Within r2SCAN, perovskite NiNdO3 (Pnma) is found to have a calculated density of 7.56 g/cc, a formation energy with respect to competing phases of -68 meV per atom and a density of states at the Fermi energy of 0.11 per eV per atom. Ag3SbTe3 (R-3) was studied in r2SCAN+rVV10, where its bulk elastic modulus equals 40 GPa. Within r2SCAN, PdTh2Si3 (Fmmm) is found to have a V/N of 20.9 Å^3/atom. Within r2SCAN+rVV10, V2Te3 (R-3c) is found to have a net magnetic moment μ of 0.81 μ_B/atom.